Computed values

At the MACE-MPA-0 (machine-learned potential) level, Ir10CuPd (P-6m2) shows a B<sub>0</sub> of 330 GPa.